First-principles data

According to rev-vdW-DF2, an ordered monolayer of the carboxylic acid C9H18O2 (R-COOH → RCOO* + H*, R = octyl, H* on a surface anion) on bare tetragonal SrTiO3(001), SrO-ended (coverage 3.3 molecules nm⁻², 1 per surface cell) has a number of gauche bonds in the tails of 0 per cell, a mean number of bonds to the surface of 4 per molecule and a mean bond length from the molecule's O to the surface's Sr of 2.68 Å. At the rev-vdW-DF2 level, an ordered monolayer of the thiol C6H5F9S (R-SH → RS* + H*, R = 1H,1H,2H,2H-perfluorohexyl, H* on a surface anion) on bare rutile TiO2(110) (coverage 2.61 molecules nm⁻², 1 per surface cell) (remark: sensitive to the slab's thickness) shows a number of gauche bonds in the tails of 0 per cell, a mean number of bonds to the surface of 1 per molecule and a bond length from the molecule's S to the surface's Ti of 2.40 Å. According to rev-vdW-DF2, an ordered monolayer of the amine C4H11N (R-NH2 → RNH2*, R = butyl) on bare Cu(110) (5.58 molecules per nm², 1 per cell) has a number of gauche bonds in the tails of 0 per cell, a mean number of bonds to the surface of 1 per molecule and a bond length from the molecule's N to the surface's Cu of 2.11 Å. According to rev-vdW-DF2, an ordered monolayer of the thiol C12H26S (R-SH → RS* + ½ H2, R = dodecyl) on uncoated TiC(100) substrate (coverage 4.29 molecules nm⁻², 2 per surface cell) has a number of gauche bonds in the tails of 0 per cell, a mean number of bonds to the surface of 2.5 per molecule, a bond length from the molecule's S to the surface's C of 1.81 Å and a mean bond length from the molecule's S to the surface's Ti of 2.59 Å. According to rev-vdW-DF2, an ordered monolayer of the phosphonic acid C11H25O4P (R-PO(OH)2 → RPO3H* + ½ H2, R = 11-hydroxyundecyl) on clean Ag(111) single-crystal surface (coverage 3.97 molecules nm⁻², 2 per surface cell) has a number of gauche bonds in the tails of 0 per cell, a mean number of bonds to the surface of 3 per molecule and a mean bond length from the molecule's O to the surface's Ag of 2.38 Å. At the rev-vdW-DF2 level, an ordered monolayer of the amine C4H11N (R-NH2 → RNH2*, R = butyl) on bare Ti(0001) (5.39 molecules per nm², 2 per cell) (remark: r2SCAN+rVV10's magnetism here may be an artefact; without spin, though the layer may be magnetic) shows a number of gauche bonds in the tails of 0 per cell, a mean number of bonds to the surface of 1 per molecule and a mean bond length from the molecule's N to the surface's Ti of 2.25 Å. According to rev-vdW-DF2, an ordered monolayer of the alcohol C8H18O (R-OH → RO* + H*, R = octyl, H* on a surface anion) on adsorbate-free monoclinic ZrO2(-111) surface (coverage 2.25 molecules nm⁻², 1 per surface cell) has a number of gauche bonds in the tails of 0 per cell, a mean number of bonds to the surface of 1 per molecule and a bond length from the molecule's O to the surface's Zr of 2.01 Å. According to rev-vdW-DF2, an ordered monolayer of the alcohol C8H18O (R-OH → RO* + ½ H2, R = octyl) on clean Al(111) single-crystal surface (coverage 4.15 molecules nm⁻², 2 per surface cell) has a number of gauche bonds in the tails of 0 per cell, a mean number of bonds to the surface of 2 per molecule and a mean bond length from the molecule's O to the surface's Al of 1.94 Å. At the rev-vdW-DF2 level, an ordered monolayer of the sulfonic acid C4H10O3S (R-SO3H → RSO3* + H*, R = butyl, H* on a surface anion) on bare MgO(100) (3.79 molecules per nm², 1 per cell) shows a number of gauche bonds in the tails of 0 per cell, a mean number of bonds to the surface of 2 per molecule and a mean bond length from the molecule's O to the surface's Mg of 2.06 Å. According to rev-vdW-DF2, an ordered monolayer of the carboxylic acid C13H26O2 (R-COOH → RCOO* + ½ H2, R = dodecyl) on bare WC(0001), ending in W (3.9 molecules per nm², 2 per cell) (remark: a carboxylate has bent over, and binds through its carbon too) has a number of gauche bonds in the tails of 0 per cell, a mean number of bonds to the surface of 3.5 per molecule, a mean bond length from the molecule's O to the surface's W of 2.06 Å and a mean bond length from the molecule's C to the surface's W of 2.50 Å. According to rev-vdW-DF2, an ordered monolayer of the amine C10H6F17N (R-NH2 → RNH2*, R = 1H,1H,2H,2H-perfluorodecyl) on bare CoSi2(111), ending in a Si-Co-Si trilayer (coverage 2.34 molecules nm⁻², 2 per surface cell) has a number of gauche bonds in the tails of 0 per cell, a mean number of bonds to the surface of 1 per molecule and a mean bond length from the molecule's N to the surface's Si of 2.01 Å. According to rev-vdW-DF2, an ordered monolayer of the carboxylic acid C19H38O2 (R-COOH → RCOO* + ½ H2, R = octadecyl) on clean Ru(0001) single-crystal surface (coverage 4.54 molecules nm⁻², 2 per surface cell) has a number of gauche bonds in the tails of 0 per cell, a mean number of bonds to the surface of 2 per molecule and a mean bond length from the molecule's O to the surface's Ru of 2.10 Å.